{"formula": "CHNH2 adsorbed on W(110)", "xc": "rev-vdW-DF2", "minimum bond length from adsorbed-species carbon to surface tungsten [Å]": 2.13, "minimum bond length from adsorbed-species hydrogen to surface tungsten [Å]": 2.13, "minimum bond length from adsorbed-species nitrogen to surface tungsten [Å]": 2.22, "length of the C–H bond in the adsorbed state [Å]": 1.15, "length of the C–N bond in the adsorbed state [Å]": 1.47, "longest nitrogen-hydrogen bond length in the adsorbate [Å]": 1.03}